ωB97M-V/C-PCM//B3LYP-D4 gives Ti-O bond breaking by HCl(aq) in TiO₂ modeled as a Ti(OH)₃-OTi(OH)₃ cluster (reactants plus 3 explicit H2O, preformed etchant complex conc. 1 M, incoming group attaches to the metal first) (remark: this method missed its lab check; includes the metal's uptake of water; the metal may hold too few waters; forms with a further bridge, which can be much lower, were left out) a reactant-complex free energy at 25 °C, referenced to the free reactants of -24.0 kJ/mol, a relative Gibbs energy of TS1 (Ti-Cl formation, 25 °C, separated reactants taken as zero) of -22.0 kJ/mol, a free energy of intermediate 1 (bond not yet cleaved, new ligand other than water bound to the metal) at 25 °C with respect to the separated reactants of -28.6 kJ/mol, a ΔG of TS2 vs. separated reactants (H transfer, 25 °C) of 22.9 kJ/mol, a Gibbs free energy change at 25 °C from the separated reactants to the second intermediate, with the bond intact and a new non-water ligand on the metal center of 3.3 kJ/mol and a TS3 free energy vs. free reactants (Ti-O bond rupture, 25 °C) of 21.5 kJ/mol.